Computed values

trigonal Cd3Sn3SSe5 [P3m1] by HSEsol => theoretical smallest direct gap 1.407 eV
hexagonal Al2Nb [P6/mmm] by DFT-PBEsol => formation energy -0.2 eV per atom
ScIn4AlN6 [Cm], -1% uniaxial strain along [100] by DFT-PBE => longest distance from Al to its first shell of neighbours 2.007 Å, mean transverse strain 0.310 %
tetragonal SrPbNb2O6 [P4/mmm], +3% (001) biaxial strain by SevenNet-l3i5 (machine-learned potential) => volume 14 Å³ per atom
Sb2Te3, sheet by HSE06@PBE => ionization energy 5.0 eV
trigonal NbSiC2 [P3m1] by DFT (r2SCAN) => density of states within about 0.2 eV of the Fermi level 0.321 states/eV per atom
rhombohedral Li9P2N [R-3m], (10-10)-plane biaxial strain: +3%, cell clamped out of plane by MACE-MPA-0+D3(BJ) (machine-learned potential) => energy relative to the unstrained cell 8.644 meV/atom, mean in-plane stress, positive in tension 2.689 GPa
inverse perovskite Ca3SnO by DFT (LDA) (remark: without LO-TO splitting) => highest zone-center phonon 326 cm⁻¹
2H-tin disulfide [P-3m1], -1.2% (0001) biaxial strain by r2SCAN+D3(BJ) => volume 23 Å³ per atom
hexagonal Ta2WN3 [P-6], -1.5% [0001] uniaxial strain by PET-OMAD-S (machine-learned potential) => energy relative to the unstrained cell 4.429 meV/atom, uniaxial stress, positive in tension -8.500 GPa
tetragonal K2NaMnF6 [I4/mmm], -2.4% (001) biaxial strain by DFT-PBE => strain normal to the (001) plane 1.558 %
trigonal Li2FeP2S6 [P312], (0001)-plane biaxial strain: +1.5%, cell clamped out of plane by PBEsol+U => magnetic moment 0.4 μB per atom
Na2CO3 [C2/m], +1.2% biaxial strain in the (100) plane by revPBE+D3(BJ) (remark: doubtful) => hole mass (harmonic mean over directions) 2.961 m_e
trigonal Cd3SeTe2 [P3m1] by PET-MAD-S 1.6 (machine-learned potential) (remark: without LO-TO splitting) => highest zone-center phonon 176 cm⁻¹
rhombohedral Zr2FePd3 [R-3m] by optB88-vdW => density of states within about 0.2 eV of the Fermi level 1.132 states/eV per atom, spin polarisation near the Fermi level -33.54 %, largest spin moment on one atom 2.547 μB
W2Se3S, sheet by DFT-PBE => theoretical smallest direct gap 1.595 eV